Simulation summary

| compound | system | method | remark | result |
|---|---|---|---|---|
| Co(CH₂CHCH₂)(CO)₃(ad) → Co(CH₂CHCH)(CO)₃(ad) + H(ad) on Co/Si-terminated CoSi(100) precovered with N(CH₃)₂ at 2.6 × 10¹⁴ cm⁻² | 1.56 nm² cell | harmonic transition-state theory on RPBE//rev-vdW-DF2 | may be too fast, as any rise to the separated fragments isn't counted | log10 of the probability of reaction per impinging gas molecule at 300 °C, provided the layer does not block it -14.2 |
| initially bare W(100), after adsorbing 2.5 F per nm² | removal of one surface atom as WF(g), 0.80 nm² cell | rev-vdW-DF2//r2SCAN+rVV10 | not checked against measurements; an upper bound; r2SCAN+rVV10's magnetism here may be an artefact | lowest removal energy found among the sites, with any ligands supplied by the surface 8.87 eV |
| anatase TiO₂ (I41/amd) doped with Ta on 6.25% of the Ti sites (1.8×10²¹ cm⁻³) | periodic array of neutral dopants, at the undoped r2SCAN lattice, no spin-orbit coupling | HSE06 on r2SCAN geometries | not checked against measurements | free electrons per dopant 1; calculated bandgap of the undoped material 3.605 eV |
| Al diffusion along the coincidence interface of Cu(111) with Ta-terminated trigonal Ta2N(0001) | matched at 13:9 surface cells, rotated by 13.9°, Ta2N strained by -1.2% and -1.2% | RPBE | the same calculation in r2SCAN missed its lab check; an idealized interface | energy of substitutional Al above the most favourable Al configuration there 0.00 eV; energy of substitutional Al paired with an Cu-site vacancy, relative to the lowest-energy Al state there 0.36 eV |
| GeSe₂ glass | reaction Ge-Se + H2S → Ge-SH + H-Se of one molecule with one Ge-Se bond, at one 2.44 Å bond picked for a low transition state, with the attacked Ge bonded to 2 Se, and the leaving Se to 2 Ge at an angle of 94° to the bond | r2SCAN+rVV10 | not checked against measurements; a learned potential made the glass | energy of the unreacted molecule adjacent to the bond vs. the isolated molecule and guest-free glass -0.11 eV |
| reaction Al(C2H5)(acac)* → Al(acac)* + C2H5* on Al-terminated NiAl(100) | acac: acetylacetonate | optB88-vdW//rev-vdW-DF2 | this method puts whole depositions too far uphill | ΔE of reaction with adsorbates at infinite separation 0.54 eV |
| amorphous ternary oxide containing indium and zinc in a mole ratio of 1 to 2 | O atom (bonded to 2 In and 2 Zn; to 1 In and 3 Zn without the defect; 2.46 Å from the defect) at an O vacancy holding one H (charge +1; as H on metal; the missing O was bonded to 1 In and 3 Zn; nearest metals Zn at 1.9 Å, Zn at 1.9 Å, In at 2.4 Å, Zn at 2.8 Å and In at 3.0 Å) | HSE06 on r2SCAN geometries | such values missed their lab check; a learned potential made the glass; includes a lasting rearrangement of the glass | C_Q(¹⁷O) -1.34 MHz |
| near-interface Si dangling bond backed by three Si, Al₂O₃ on Si(001) | 0.9 Å into the Si from interface 1, the upper (001) face of Si against Al2O3, total charge 0, reaction: Si-H + NH3 → Si-NH2 + H2 | r2SCAN+rVV10 | one path at one site in one model; an end point may not be fully relaxed; more than one step, with one saddle converged; the path dips below its start; not checked against measurements | ΔE‡ (forward) 0.93 eV |